Formula; System; Theory; Remark; Energy of the heaped or upright form less the flat-lying form [eV]
supported Al_5 cluster on hydroxylated α-Al₂O₃(0001) at a bridging-OH density of 15.3 nm⁻²; no chemical reaction with the support; r²SCAN+rVV10; "this method missed its lab check; may include a change of the surface itself; rests on an intact structure that is metastable against reacting with the surface"; -1.29
4-atom ruthenium nucleus on the clean TiN(100) surface; no chemical reaction with the support; RPBE; the same calculation in r2SCAN+rVV10 missed its lab check; 0.14
Cu_5 adsorbed on F-covered α-cristobalite SiO₂(101) (4.9 F/nm²); no chemical reaction with the support; r²SCAN+rVV10; this method missed its lab check; -0.11
6-atom nickel nucleus on the surface of monolayer MoS₂; no chemical reaction with the support; rev-vdW-DF2; the same calculation in r2SCAN+rVV10 missed its lab check; 0.49
a 4-atom W cluster on Si(111), with one CH3 on each top Si atom; unreacted with the surface; HSE06+D3(BJ)//r²SCAN+rVV10; "the same calculation in r2SCAN+rVV10 missed its lab check; rests on an intact structure that is metastable against reacting with the surface"; -0.19